Calculated properties

Crystal	Symmetry	System	Theory	Result
NaO	Immm	-	MGGAC	calculated direct band gap 3.198 eV
V3B3C	Cmcm, no. 63	(001) surface, 7.4 Å thick	r²SCAN-L	mean density of states in a window of roughly ±0.2 eV centred on E_F 0.546 states/eV per atom